Computed values

Crystal	Symmetry	Case	Method	Remark	Surface energy γ [J/m2]
HfSi2TaW2	Fmm2	(110) face, film thickness 4.4 Å	HSE06	doubtful: it includes the strain energy of another functional's geometry	2.3
SrPd2ZnAl	I-4m2	(100) surface, 8.3 Å film	r²SCAN	-	1.1
Cu2GeHgS3Se	Cm	(010) face, film thickness 7.8 Å	MACE-MPA-0 (machine-learned potential)	-	0.4
AuRu2Ti3	P4/mmm	(110) face, film thickness 8.6 Å	PET-OMat-S (machine-learned potential)	-	1.9